## CdZn₂O₃ (Cc, No. 9)
DD-r2SCANH with spin-orbit coupling results
calculated energy gap: 2.05 eV